Crystal  Space group  Case  Method  Remark  ΔE$_{sub}$ [eV]
Pt$_{2}$Ag$_{3}$  No. 166  Cd$_{Ag}$ defect (next to 6 Ag and 6 Pt), 1 of 21 replaced  r2SCAN+SOC  doubtful: it includes the strain energy of another functional's geometry  -0.5
BaMgAl$_{3}$  No. 119  Li$_{Mg}$ defect, 1 of 9 replaced  HSE06  doubtful: it includes the strain energy of another functional's geometry  0.2
CaAgRhH$_{6}$  No. 216  Na$_{Ca}$ defect, 1 of 8 replaced  PBEsol  -  3.5
AlB2-type titanium diboride  -  Zn$_{Ti}$ defect, 1 of 8 replaced  PBEsol  -  5.3